Q: What does RPA+rSE@PBEsol//r2SCAN+rVV10 give for H<sub>2</sub>O on the (0001) face of β-Si<sub>3</sub>N<sub>4</sub> with surface densities of 6.0 nm⁻² F and 6.0 nm⁻² NH (coverage 0.67 × 10¹⁴ cm⁻², molecular state) (remark: not checked against measurements)?
A: The E<sub>ad</sub> (negative values indicate attraction to the surface) is -0.41 eV.

Task: estimate the rev-vdW-DF2 result for CH<sub>2</sub>N* on Ru(10-15).
Answer: net Bader charge of the adsorbate -0.84 e, ΔΦ upon adsorption (1 adsorbate per 1.35 nm²) -0.16 eV and upper end of the adsorbate's harmonic vibrational spectrum 2921 cm-1